[r2SCAN on r2SCAN+rVV10 geometries] clean NiSi(010) (Pnma setting, b the shortest axis), surface Ni atom (bonded to 4 Si, and to Cl of the adsorbate; 0.2 Å above the adsorbate-free surface's top heavy atom; one of 2 alike) beside intact adsorbed SiCl4, 0.89 nm⁻² coverage (remark: the thin slab distorts; the surface is metastable, as it has a lower form; at best metastable, as a reacted form is lower): net Bader charge of the nickel atom in the ground state = -0.31 e, Ni Bader charge (core-hole state, incl. hole charge) = 0.05 e, highest minus lowest initial-state Ni 2p3/2 core-level shift (CLS) among like atoms = 0.06 eV